With r²SCAN, we obtain for an O atom (neighbours Zn at 1.95 Å (which has 5 O), Zn at 1.97 Å (4 O), In at 2.11 Å (6 O), Zn at 2.30 Å (4 O); 2.5 Å from the defect) at interstitial H (charge -1; as H on metal; nearest metals Zn at 1.7 Å, In at 1.9 Å, Zn at 3.0 Å, Ga at 3.3 Å and Ga at 3.5 Å) in amorphous InGaZnO4 of low density (5.53 g/cm³) (remark: such values missed their lab check; a learned potential made the glass; usually not the lowest form at this charge; the sign means little, as η is near 1) a ¹⁷O quadrupolar coupling constant C_Q of -2.44 MHz and an electric-field-gradient (EFG) asymmetry η of 0.96.